With r2SCAN+rVV10, we obtain for bis(cyclopentadienyl)dimethylhafnium adsorbed on OH-covered wurtzite CoO(0001) (5.7 bridging OH/nm²) as a model for the native oxide on Co (supercell area of 1.40 nm²) a harmonic-limit adsorption entropy at 250 °C, 1 bar of -186 J/(mol K).
With r2SCAN+rVV10, we obtain for H2 adsorbed on methylated amorphous SiO2 (a model of SiOCH), with 2.8 Si-CH3 and 1.4 OH per nm², carrying the product of Mo(CO)6 → Mo(CO)5* + CO (1.45 nm² cell) (remark: one patch of a glass that a learned potential made; the slab may have a lower form) a harmonic-limit adsorption entropy at 250 °C, 1 bar of -67 J/(mol K).